{"compound": "monoclinic Ga3Te2Se", "space_group": "#8", "system": "substitutional As on the Te site (AsTe) (site 1 of 4), 12.5% As", "method": "PBE+D3(BJ)", "a [angstrom]": 16.45, "b-axis lattice constant [angstrom]": 4.010, "lattice parameter c [angstrom]": 10.16, "average distance from the dopant site to its 3 nearest neighbors [angstrom]": 2.467, "volume change per atom [%]": -2.868}
{"compound": "trigonal TaNb2CN2", "space_group": "#156", "system": "substitutional B on the C site (BC), 1 in 4", "method": "PBE", "a [angstrom]": 3.001, "lattice parameter c [angstrom]": 8.637, "average distance from the dopant site to its 6 nearest neighbors [angstrom]": 2.259, "volume change per atom [%]": 0.923}
{"compound": "monoclinic Cd5SeTe4", "space_group": "#8", "method": "PBE", "a [angstrom]": 15.32, "b-axis lattice constant [angstrom]": 4.626, "lattice parameter c [angstrom]": 11.31}
{"compound": "monoclinic CdZn2O3 (cadmium zinc oxide)", "space_group": "#5", "method": "PBE", "a [angstrom]": 10.72, "b-axis lattice constant [angstrom]": 4.781, "lattice parameter c [angstrom]": 6.779, "density ρ [g/cm³]": 5.872, "average nearest-neighbor distance [angstrom]": 2.037, "lattice angle β of the conventional cell [deg]": 108.5}